Computed values

Mg2CdZnO4 in P3m1, P3m1 order with 10% unlike pairs by SCAN (remark: doubtful: it includes the strain energy of another functional's geometry) -> energy measured from that of the P3m1 ordering with an unlike-pair fraction of 20% 5.007 meV per atom
ordered Cd0.8Hg0.2S in P3m1, P3m1 site ordering, fraction of unlike pairs = 10% by PW91 (remark: doubtful: it includes the strain energy of another functional's geometry) -> energy measured from that of the P3m1 ordering with an unlike-pair fraction of 20% -0.237 meV per atom
In2GaAlN4 in P3m1, P3m1 site ordering, fraction of unlike pairs = 30% by PET-OMAD-S (machine-learned potential) -> energy measured from that of the P3m1 ordering with an unlike-pair fraction of 20% 4.347 meV per atom
ordered NbSe1.5Te0.5 in P-6m2, P3m1 site ordering, fraction of unlike pairs = 15% by DFT (PBEsol) (remark: doubtful: it includes the strain energy of another functional's geometry) -> energy measured from that of the P3m1 ordering with an unlike-pair fraction of 20% 2.871 meV per atom
Cd2Hg3ZnTe6 in P3m1, P3m1 order with 10% unlike pairs by PET-OMAD-S (machine-learned potential) -> energy measured from that of the P3m1 ordering with an unlike-pair fraction of 20% 0.299 meV per atom
In2GaAlP4 in P3m1, P3m1 order with 30% unlike pairs by DFT (PBE) -> energy measured from that of the P3m1 ordering with an unlike-pair fraction of 20% -0.553 meV per atom
YGe2SbTe5 in P3m1, P3m1 site ordering, fraction of unlike pairs = 30% by SevenNet-0 (machine-learned potential) (remark: doubtful: it includes the strain energy of another functional's geometry) -> energy measured from that of the P3m1 ordering with an unlike-pair fraction of 20% 6.105 meV per atom
ordered Mg0.2Zn0.8O in P3m1, P3m1 site ordering, fraction of unlike pairs = 10% by DFT (PBEsol) -> energy measured from that of the P3m1 ordering with an unlike-pair fraction of 20% 1.494 meV per atom
Hf2SSeTe2 in P3m1, P3m1 site ordering, fraction of unlike pairs = 30% by r²SCAN+rVV10 (remark: doubtful: it includes the strain energy of another functional's geometry) -> energy measured from that of the P3m1 ordering with an unlike-pair fraction of 20% 6.557 meV per atom
Zn4S2SeTe in P3m1, P3m1 order with 30% unlike pairs by Stillinger-Weber (force field) -> energy measured from that of the P3m1 ordering with an unlike-pair fraction of 20% 1.697 meV per atom
SnSSe in P3m1, P3m1 site ordering, fraction of unlike pairs = 40% by rev-vdW-DF2 -> energy measured from that of the P3m1 ordering with an unlike-pair fraction of 20% 2.721 meV per atom
InVC2 in P3m1, P3m1 site ordering, fraction of unlike pairs = 10% by DFT (r2SCAN) (remark: doubtful: it includes the strain energy of another functional's geometry) -> energy measured from that of the P3m1 ordering with an unlike-pair fraction of 20% 29.15 meV per atom
In4PAs2Sb in P3m1, P3m1 site ordering, fraction of unlike pairs = 40% by AM05 (remark: doubtful: it includes the strain energy of another functional's geometry) -> energy measured from that of the P3m1 ordering with an unlike-pair fraction of 20% -0.170 meV per atom
Cd4SSeTe2 in P3m1, P3m1 order with 30% unlike pairs by WC (remark: doubtful: it includes the strain energy of another functional's geometry) -> energy measured from that of the P3m1 ordering with an unlike-pair fraction of 20% 1.283 meV per atom
MgHgZn2S4 in P3m1, P3m1 site ordering, fraction of unlike pairs = 10% by DFT (PBE) -> energy measured from that of the P3m1 ordering with an unlike-pair fraction of 20% -0.165 meV per atom
ordered MoS1.5Te0.5 in P-6m2, P3m1 site ordering, fraction of unlike pairs = 15% by DFT (PBE) (remark: doubtful: it includes the strain energy of another functional's geometry) -> energy measured from that of the P3m1 ordering with an unlike-pair fraction of 20% 7.405 meV per atom